Q: What does LAK on r2SCAN+rVV10 geometries give for Ti-substituted 2H-WSe2 (P63/mmc, 4.17% of W replaced, N_Ti = 6.7×10²⁰ cm⁻³) (neutral dopants periodically arranged in the layered bulk, cell fixed to the undoped r2SCAN+rVV10 one, spin-orbit interaction omitted) (remark: not checked against measurements; its carriers are neither clearly free nor bound)?
A: The K→H conduction valley energy at fraction 0.25 relative to the conduction band edge (undoped host) is 0.262 eV, the change on doping in the energy of the conduction valley at 0.25 of the way from K to H relative to the band edge is 0.003 eV and the valence-band maximum minus the K valence-valley energy, undoped host is 0.222 eV.

Task: estimate the LAK on r2SCAN+rVV10 geometries result for tellurium-doped 2H-WS2 (P63/mmc) at a doping concentration of 2.3×10²¹ cm⁻³ (6.25% of S sites) (neutral dopants periodically arranged in the layered bulk, cell fixed to the undoped r2SCAN+rVV10 one, spin-orbit interaction omitted) (remark: not checked against measurements).
Answer: K→H conduction valley energy at fraction 0.25 relative to the conduction band edge (undoped host) 0.162 eV and change on doping in the energy of the conduction valley at 0.25 of the way from K to H relative to the band edge 0.161 eV

Q: What does LAK on r2SCAN+rVV10 geometries give for 2H-MoSe2 (P63/mmc) with I on 6.25% of the Se sites (2.0×10²¹ cm⁻³) (bulk layered crystal, periodic array of neutral dopants, at the undoped r2SCAN+rVV10 lattice, no spin-orbit coupling) (remark: not checked against measurements; its carriers are neither clearly free nor bound)?
A: The K→H conduction valley energy at fraction 0.25 relative to the conduction band edge (undoped host) is 0.172 eV, the valence-band maximum minus the K valence-valley energy, undoped host is 0.315 eV and the doping-induced change in the energy separation between the valence band maximum and the valence valley at K is -0.021 eV.

Q: What does HSE06 on r2SCAN+rVV10 geometries give for Os-substituted 2H-MoSe2 (P63/mmc, 4.17% of Mo replaced, N_Os = 6.7×10²⁰ cm⁻³) (bulk van der Waals crystal, ordered neutral dopants, lattice fixed at undoped-host r2SCAN+rVV10 values, mm2 (C2v) site, without spin-orbit coupling) (remark: not checked against measurements; another form is close in energy, and other methods may prefer it)?
A: The K→H conduction valley energy at fraction 0.25 relative to the conduction band edge (undoped host) is 0.170 eV, the change on doping in the energy of the conduction valley at 0.25 of the way from K to H relative to the band edge is 0.036 eV, the valence-band maximum minus the K valence-valley energy, undoped host is 0.272 eV and the doping-induced change in the energy separation between the valence band maximum and the valence valley at K is -0.021 eV.